| Formula | Space group | Case | experiment | Method | Remark | Result |
|---|---|---|---|---|---|---|
| Ag₃Pt₂Sc₃ | P-62m, hexagonal | - | - | DFT (PBEsol) | - | average volume per atom 18.3 Å3/atom |
| Br₂FY | Immm, orthorhombic | 2D form, 3 layers | - | vdW-DF2 | - | EA 4.11 eV |
| Ag₉Cu | P4/m, tetragonal | (101)-oriented surface, 10.1 Å film | - | rev-vdW-DF2 | - | work function 4.36 eV |
| Gd₂O₅Zr | Cmcm, orthorhombic | (001)-oriented surface, 16.3 Å film | - | HSEsol | - | maximum atom-resolved spin moment 6.911 μB |
| Ni₂Ru₂W | Fmm2, orthorhombic | - | - | r2SCAN meta-GGA | - | Debye temperature from elastic constants 410.9 K |
| GeNbRu | P-6m2, hexagonal | - | - | HSE12 | - | density of states within about 0.2 eV of the Fermi energy 0.333 states/eV per atom; mean Fermi speed 8.063 10⁵ m/s |
| rhombohedral Cl₃Cr | - | 2D form, 2 layers | - | rev-vdW-DF2 | - | EA 5.04 eV |
| nevskite (BiSe) | - | - | - | r2SCAN+D3(BJ) | - | calculated occupied-unoccupied gap 0.000 eV |
| pyrite IrO₂ | - | - | - | r2SCAN+rVV10 | - | density of states within about 0.4 eV of the Fermi energy 0.622 states/eV per atom |
| Ni2PtF8 | C2/m | (001) surface, 8.3 Å film | - | LDA+U | not the ground state; doubtful: it includes the strain energy of another functional's geometry | surface energy 0.47 J m-2 |
| 3R-AlCuO₂ | - | Se incorporated on the Al sublattice, 1 in 7 | - | PBEsol+SOC | - | total spin moment per cell 0.981 μB; maximum atom-resolved spin moment 0.386 μB; largest magnitude of the atomic orbital moment μL 0.004 μB |
| CoPS | P2₁/c, monoclinic | (001)-oriented surface, 13.3 Å film | - | DFT-LDA | - | EA 5.08 eV |
| Ge₂Ni₄Si₂Zr₃ | Cm, monoclinic | - | - | DFT (PBEsol) | - | formation energy -0.89 eV per atom |
| rock-salt CaO | Fm-3m | - | band gap 7.0 eV (NaCl type, approximate value) | revM11 | - | calculated largest spacing between adjacent energy levels near the Fermi level 10.89 eV; calculated occupied-unoccupied gap 10.89 eV |
| Au₃Ca₂Y | Cmmm, orthorhombic | neutral Ca-site vacancy, 24-atom cell | - | DFT (PBEsol) | - | density of states within about 0.4 eV of the Fermi energy 0.652 states/eV per atom |
| AgScSn | P6₃mc, hexagonal | (10-10)-oriented surface, 3.9 Å film | - | DFT (PBEsol) | - | surface energy 1.36 J m-2 |
| ordered Hg₀.₇₅Zn₀.₂₅Se | I-42m, tetragonal | (100)-oriented surface, 12.0 Å film | - | GAM | - | calculated E_gap 0.58 eV |
| GeSc₂Te₄ | I-4m2, tetragonal | (100)-oriented surface, 8.8 Å film | - | r2SCAN meta-GGA | - | EA 4.13 eV |
| S₅SeTaW₂ | Cm, monoclinic | - | - | r2SCAN+D3(BJ) | - | formation energy -1.02 eV per atom |
| Al₃Ru₂ | I4/mmm, tetragonal | - | - | r2SCAN meta-GGA | - | density of states within about 0.4 eV of the Fermi energy 0.299 states/eV per atom |
| Ba₄Mg₃Si₄Sr | Pm, monoclinic | - | - | HSE06 hybrid DFT | - | calculated E_gap 0.35 eV |
| PtRuTa₂ | I4/mmm, tetragonal | Fe incorporated on the Ru sublattice, 1 in 8 | - | r2SCAN+rVV10 | - | density of states within about 0.4 eV of the Fermi energy 0.694 states/eV per atom |
| BaO₂Zn | Pnma, orthorhombic | N incorporated on the O sublattice (3-fold site), 1 in 16 | - | r2SCAN meta-GGA | - | unit cell dimension a 6.025 Å; b lattice parameter 3.500 Å; lattice parameter c 12.42 Å; doped-site bond distance d_avg, averaged over the 3 nearest neighbours 2.040 Å; volume change per atom 0.332 % |
| Ga₂La₅ | C2/c, monoclinic | (100)-oriented surface, 8.0 Å film | - | PET-OMat-S (machine-learned potential) | - | surface energy 0.64 J m-2 |